Calculated properties

free-standing slab model of the anatase (I41/amd) TiO2 (112) surface containing 6 cation layers, 1 O per face in a 29 Å² surface unit cell, each replaced with 2 Cl; r²SCAN+rVV10 (remark: the same calculation in HSE06 missed its lab check; the k-mesh can miss a band edge); ionisation energy from the bulk band edge (mean of both faces): 8.82 eV
monoclinic HfO2 (P21/c), Os on Hf's site, net spin 1 μB at charge -3 and 0 μB at charge -4, in a metastable form at charge -3; DD-r²SCAN (remark: one charge is never the lowest (negative U)); generalised configuration coordinate offset ΔQ between the -3 and -4 charge states: 2.33 amu^½ Å; maximum displacement of any atom between the q = -3 and q = -4 geometries: 0.14 Å
Sn_Ni at the (110) twin boundary of MnP-type NiSi, 0.68 nm² per solute atom; RPBE (remark: not checked against measurements; the fracture surfaces are metastable); Rice-Wang change in work of separation per solute atom, solute left in its as-cleaved position (negative if embrittling): -3.37 eV
GaF3(01-12) surface at a six-coordinate site, reaction Ga(hfac)* + 2 F* → Ga vacancy + GaF2(hfac)(g) at a top Ga atom (originally bonded to 6 F), in-plane supercell area: 2.01 nm2; r²SCAN+rVV10 (remark: not checked against measurements); desorption energy of the volatile etch product: 4.89 eV
CoSi2 (No. 225), free-standing (111) slab, 4.91 nm thick,, 48-atomic-layer slab, both surfaces Si-terminated, unrelaxed spacing of 0.77 Å to the subsurface Co layer, T = 300 K, transport along [1-21]; PBEsol on rescaled r²SCAN geometries (remark: not checked against measurements); Sharvin conductance per unit width: 47.7 G₀/nm; ballistic conductance per unit cross-sectional area: 0.753 ×10¹⁵ S/m²; Sharvin conductance per unit area relative to the bulk value: 0.919; electrical conductivity normalized to the bulk value for the same constant relaxation time: 0.761
Ta(NH2)(HI) adsorbed on (10-11)-oriented ε-TaN terminated by nitrogen atoms; r²SCAN+rVV10//rev-vdW-DF2 (remark: the same calculation in rev-vdW-DF2 missed its lab check); energy of formation from Ta(s), HI(g), NH3(g) and H2(g): -1.61 eV
gas-phase electron-impact dissociative ionization Ru(CO)2(PH3) + e⁻ → CO⁺ + Ru(CO)(PH3) + 2e⁻; B2GP-PLYP-D3(BJ)//ωB97X-D3(BJ) (remark: not checked against measurements; a ground state's spin is unsure); 0 K thermochemical limit for the reaction: 16.31 eV
wurtzite ZnO (P63mc), interstitial Li, in its lowest form at each charge; HSE06 hybrid DFT (remark: not checked against measurements); change in charged-state formation energy at E_F = VBM, q = +1, hydrostatic ΔV/V = -1.5%: 82 meV; change in charged-state formation energy at E_F = VBM, q = +1, hydrostatic ΔV/V = +1.5%: -81 meV; change in defect formation energy at -2% biaxial strain in the (001) plane for charge state +1, with the Fermi level at the VBM: 144 meV; change in defect formation energy at +2% biaxial strain in the (001) plane for charge state +1, with the Fermi level at the VBM: -138 meV; formation energy relative to the unstrained crystal at -1% strain under [100] uniaxial stress, charge +1, Fermi energy at the valence band edge: 37 meV; formation energy relative to the unstrained crystal at +1% strain under [100] uniaxial stress, charge +1, Fermi energy at the valence band edge: -4 meV